Computed values

PET-OMat-S (machine-learned potential) gives ordered AlP0.75As0.25 (space group R3m) (remark: without LO-TO splitting) a top zone-centre optical mode of 450 cm^-1. r2SCAN gives ordered Zn0.5Hg0.5O (space group C2/c) (-1.5% biaxial strain in the (001) plane) (remark: without LO-TO splitting) a top zone-centre optical mode of 623 cm^-1. GFN1-xTB (tight binding) gives B4NP2As (space group Cm) (remark: without LO-TO splitting) a top zone-centre optical mode of 865 cm^-1. SevenNet-0 (machine-learned potential) predicts that Pb2HgSSe2 (space group P3m1) (remark: without LO-TO splitting) has a top zone-centre optical mode of 214 cm^-1. r2SCAN predicts that Hg2ZnSSe2 (space group P3m1) (remark: without LO-TO splitting) has a top zone-centre optical mode of 314 cm^-1. PBEsol gives Na3LiH4S4 (space group P1) (remark: without LO-TO splitting) a top zone-centre optical mode of 2561 cm^-1. r2SCAN predicts that K3AgTe (space group P6_3/m) (remark: without LO-TO splitting) has a top zone-centre optical mode of 216 cm^-1. PET-OMat-S (machine-learned potential) gives NaNiO2 (space group P2_1/c) (+1.5% shear strain between [100] and [010]) (remark: without LO-TO splitting) a top zone-centre optical mode of 550 cm^-1.